DFT results

compound, space group, theory, result, lab value
SrCu2SiS4, "I222, No. 23", DFT (r2SCAN), density ρ 3.80 g cm⁻³, SrCu2SiS4 (trigonal): density = 3.825 g/cm³ (from X-ray cell)
La8Bi3AsTe4, "R-3m, No. 166", r²SCAN+rVV10, Te 5s contribution to N(EF) in states per eV per Te atom 0.004; Te 5p contribution to N(EF) in states per eV per Te atom 0.063, -